1. gas-phase DEA reaction IrFCl2 + e⁻ → IrFCl⁻ + Cl: B2GP-PLYP-D3(BJ)//ωB97X-D3(BJ) (remark: not checked against measurements) 0 K thermochemical limit for the reaction -0.34 eV
2. clean, fully strained Si0.75Ge0.25(001)-2×1, lattice-matched in plane to Si (strain −1.0%), reaction GeH4(g) → GeH3* + H* (dissociative adsorption; GeH3 goes to the Ge atom and H to the Si atom) at the two atoms of one dimer (bare Si and bare Ge), 2.36 nm² cell: r²SCAN+rVV10 (remark: one random arrangement of the alloy; other bonds change too) zero-point vibrational contribution to the activation energy out of the adsorbed precursor state -0.03 eV, ΔE_ZPE of the TS with respect to the separated reactants 0.00 eV
3. outward migration of oxygen at Pt(111), 2.1 O atoms/nm², from its most stable site up to 2.15 Å deep to that on the surface: RPBE + harmonic transition-state theory on rescaled rev-vdW-DF2 geometries and vibrations log10 k (k in s⁻¹) at 200 °C 5.5, log10 k (k in s⁻¹) at 300 °C 6.9, log10 k (k in s⁻¹) at 400 °C 7.8
4. gallium monoarsenide (space group F-43m, no. 216), O_As at the (111) intrinsic stacking fault, charge +1: PBEsol on rescaled r²SCAN geometries (VASP) (remark: not checked against measurements; uncertain by about 0.005 eV from the potential step across the fault) dopant segregation energy at the site closest to the fault plane, taken from the side of the polar fault with the lower dopant energy, negative values meaning segregation is favored -0.034 eV, minimum segregation energy over sites near the planar fault, for the side of the polar fault on which the defect has the lower energy, negative if bound to the fault -0.035 eV
5. a Ga vacancy with added H near the interface of amorphous HfO2 on amorphous InGa3Zn2O8, 3.0 Å into the amorphous InGa3Zn2O8 from interface 1: DFT (r2SCAN) (remark: one site in one model; a metastable level in HSE06; the glass itself may hold the carrier; the passivant doesn't stay bonded at the defect; includes a wider rearrangement of the stack; its depth differs with its charge; the same calculation in HSE06 missed its lab check) (+1/0) charge transition level above the a-InGa3Zn2O8 VBM 1.30 eV
6. wurtzite AlN with Mg on 25% of the cation sites and Ta on 12.5% of the cation sites, (0001) film at -2% biaxial strain, one quasi-random Al30Mg12Ta6N48 cell, uniform polarization reversal through the layered hexagonal structure: HSE06 on r²SCAN+rVV10 geometries (remark: not checked against measurements) switching barrier E_b 373.9 meV per formula unit
7. NH3* → NH2* + H* on Mo(110) already carrying 2.7 × 10¹⁴ N(CH3)2/cm², 1.12 nm² cell: optB88-vdW//rev-vdW-DF2 (remark: the same calculation in rev-vdW-DF2 missed its lab check on clean surfaces' barriers; any barrier to entering the layer is left out) transition-state energy relative to the gas-phase reactant -0.26 eV
8. Ar + Mo system (two neutral atoms in free space), lowest electronic state found, spin-unrestricted: scalar-relativistic Hartree-Fock (remark: unlike r2SCAN's) 2M_S at R = 0.6 Å 2, 2M_S at R = 1.8 Å 6
9. hcp Ru(0001) / 7.3 O atoms per nm² / CsCl-type NiAl(110) junction, listed from the bottom up, matched at 13:7 surface cells, strained by up to 1.1%, close-packed rows parallel: LAK + Landauer transport (remark: the same calculation in r2SCAN missed its lab check on sharp joins of pure metals; an idealized interface; a lower structure may exist) RA product 1.89 fΩ m², ⟨R⟩ for electrons impinging from the bottom Ru lead 78.0 %, mean reflection probability, electrons incident from upper NiAl 63.4 %, Landauer conductance per unit area 0.3740 ×10¹⁵ S/m²
10. amorphous SiBCN containing 8 atomic percent hydrogen (modeled as Si28B24N54C8H10), reaction B-C + H2O → B-OH + H-C of one molecule with one B-C bond, at one 1.61 Å bond picked as typical, with the attacked B bonded to 2 N and 1 C, and the leaving C to 1 B and 3 Si at angles of 102°, 110° and 132° to the bond: r²SCAN on r²SCAN+rVV10 geometries (remark: barely checked against measurements; the glass is a bond-switching model; other bonds change too; this glass's gap and easiest reactions may be those of defects; probably about 0.2 eV too low, to judge by coupled cluster on molecules; a higher saddle may lie on the way) TS energy (relative to the isolated molecule and bare glass) 1.08 eV, activation energy E_a from the lowest-energy pre-reaction state at the bond 1.55 eV
11. free-standing α-Al2O3(01-12) thin film (corundum, R-3c, 14 cation layers), indexed on a 4.8 × 4.8 × 13.0 Å cell, bare: r²SCAN+rVV10 (remark: not checked against measurements; the k-mesh can miss a band edge) depth of the bulk conduction band minimum below the mean vacuum level of the two faces 0.13 eV
12. tetragonal (P42/nmc) HfO2 with Y on 12.5% of the cation sites, Ge on 6.25% of the cation sites and compensating vacancies on 3.12% of the O sites, stress-free, one quasi-random Hf26Y4Ge2O62 cell: HSE06 on r²SCAN+rVV10 geometries (remark: not checked against measurements; the tetragonal cell is distorted, and is tetragonal only on average) energy of the highest filled state with respect to the polar Pca2_1 phase's, with the anions as the alignment reference -0.08 eV, lowest unoccupied level relative to that of the polar Pca21 phase, aligned at the anions 0.59 eV
13. polar orthorhombic (Pca21) ZrO2 with Y on 6.25% of the cation sites and compensating vacancies on 1.56% of the O sites, (111) film at -3% biaxial strain, one quasi-random Zr30Y2O63 cell, uniform polarization reversal with oxygen crossing the cation planes, through Pbcm: HSE06 on r²SCAN+rVV10 geometries (remark: not checked against measurements) switching barrier E_b 146.2 meV per formula unit
14. Al interstitial in a-SiO2, Fermi level at mid-gap: r²SCAN+rVV10 on r²SCAN geometries (remark: not checked against measurements; a learned potential made the glass) thermodynamically stable charge state 1 e
15. the gas-phase dissociative ionization e⁻ + ZrCpF → ZrF + Cp⁺ + 2 e⁻: CCSD(T)//ωB97X-D3(BJ) (remark: not checked against measurements; a ground state's spin is unsure) 0 K thermochemical limit for the reaction 12.99 eV
16. CH3CHO* → CH3CO* + H* step on ruthenium/silicon-terminated CsCl-type RuSi(110): rev-vdW-DF2 (remark: not checked against measurements) reaction energy at infinite separation of the adsorbed species -0.16 eV
17. IrSi (space group Pnma), free-standing 0.47 nm diameter [010] nanowire, 4 atoms per repeat, as Ir2Si2: DFT (r2SCAN) (remark: not checked against measurements) energy per atom relative to the bulk crystal at 0 K 1.712 eV/atom, excess energy normalized by the nominal surface area at 0 K 2.28 J/m2
18. reaction HCl* → Cl* + H* on Si-terminated tetragonal MoSi2(112) precovered with 3.2 Cl per nm², 1.24 nm² cell: harmonic transition-state theory on RPBE//rev-vdW-DF2 log10 of the rate constant of the forward reaction in s⁻¹ at 200 °C 8.9, log10 of the rate constant of the forward reaction in s⁻¹ at 300 °C 9.6, log10 of the rate constant of the forward reaction in s⁻¹ at 400 °C 10.0, base-10 logarithm of the per-site reverse rate constant in s⁻¹ at 300 °C and unit coverages 0.3
19. diffusion of the Al vacancy along the coincidence interface of Al3Sc(111) with Ta-terminated WC-type TaN(0001), matched at 1:4 surface cells, rotated by 0°, TaN strained by -1.6% and -1.6%: RPBE (remark: the same calculation in r2SCAN missed its lab check; an idealized interface) point-defect segregation energy from bulk Al3Sc (negative if exothermic) 0.29 eV
20. a-Ta2O5, one Ar atom, at one cell's bottleneck, in a ring of 5 Ta and 5 O atoms, centred 1.35 Å from the nearest atom of the undisturbed glass, closest contact Ar to O 2.48 Å: r²SCAN+rVV10 (remark: not checked against measurements; a learned potential made the glass; bonds of the glass change) permeation activation energy E_P (maximum along the most favorable pathway through the glass, measured from the free gas) 3.54 eV, E_TS − E_min for diffusion (TS: highest point of the easiest path through the glass, min: lowest-energy site) 3.88 eV, zero-point energy correction to the permeation barrier 0.04 eV
21. am-InGaZnO4 with a surface OH concentration of 6.9 per nm², N atom (in a molecule with no bond to the surface; bonded to 2 C and Si; accepting an H bond from O) of intact adsorbed SiMe3(NMe2), coverage 0.86 per nm²: HSE06 ΔSCF on r²SCAN+rVV10 geometries (remark: not checked against measurements; one small patch, and a learned potential made the glass; the surface is metastable, as it has a lower form) ΔE_B(N 1s) relative to N bound to one Si and 2 C in gaseous (CH3)3SiN(CH3)2 -0.07 eV
22. Be + Xe system (two neutral atoms in free space), lowest electronic state found, relative to the separate atoms: scalar-relativistic MP2 (remark: not checked against measurements) V(r = 1 Å) 60.02 eV, V(r = 1.1 Å) 42.44 eV, V(r = 1.2 Å) 29.99 eV, V(r = 1.3 Å) 21.16 eV, V(r = 1.4 Å) 14.97 eV, V(r = 1.5 Å) 10.67 eV
23. gas-phase protolysis Pt(MeCp)(CH3)3 + H2O2 → Pt(MeCp)(CH3)2(OOH) + CH4: r²SCAN-D4//ωB97X-D3(BJ) (remark: the same calculation in ωB97M-V missed its lab check on transition metals' reaction enthalpies) enthalpy change of the reaction at 298 K -27.3 kJ/mol
24. α-quartz SiO2 (space group P3221), Br on O's site, in its lowest form at each charge: hybrid DFT (HSE06) (remark: not checked against measurements) lowest diagonal component of the elastic dipole tensor in its principal axes, for charge state +1 and a Fermi level at the valence band edge (positive if it swells the crystal) 0.6 eV, middle of the three eigenvalues of the elastic dipole P, charge state q = +1, Fermi level pinned at the VBM, P > 0 for expansion 2.8 eV, highest elastic dipole principal value for the defect with charge +1, Fermi level at the top of the valence band (expansion positive) 9.7 eV